Sc₂Zn in Pnma by DFT-r2SCAN -> average Bader volume of Sc 14.0 Å3, average Bader volume of Zn 33.3 Å3
Mo₂TeSe₃ in Pm by r2SCAN+rVV10 -> ρλ product along the least favorable axis 386 ×10⁻¹⁶ Ω m²
Rb₃NaS₂ in Ibam by r2SCAN+rVV10 shifted to the HSE06 gap -> real part of the refractive index for E ∥ a at 589 nm 1.93, refractive index for 589 nm light polarised parallel to the b-axis 1.92, refractive index along the c axis at 589 nm 1.89
Ba₂HfTiO₆ in Fm3̄m by DFT-r2SCAN -> electric field gradient (EFG) Vzz at barium nuclei 0.00 ×10²¹ V/m², electric field gradient (EFG) Vzz at hafnium nuclei 0.00 ×10²¹ V/m², electric field gradient (EFG) Vzz at titanium nuclei 0.00 ×10²¹ V/m², electric field gradient (EFG) Vzz at oxygen nuclei 1.43 ×10²¹ V/m², EFG asymmetry parameter η at the O site 0.00, modulus of the oxygen nuclear quadrupole coupling e²Qq/h 0.888 MHz